At the r2SCAN+rVV10 level, bis(ethylbenzene)molybdenum adsorbed on a full inhibitor layer of trimethoxy(propyl)silane (bound by Si(nPr)(OMe)3 + H* → SiC5H13O2* + CH4O; 2.8 per nm²), less one molecule per cell, on amorphous SiO2 with 4.1 OH per nm² (1.45 nm² cell) (remark: one patch of a glass that a learned potential made; the slab has a lower form) shows a shortest adsorbate–surface H–O distance (H of the adsorbate, O of the surface) of 2.36 angstrom, a Δz of the precursor's Mo from the undisturbed layer's top heavy atom, positive above it of 1.2 angstrom and a Q$_{Bader}$(adsorbate) of 0.03 e.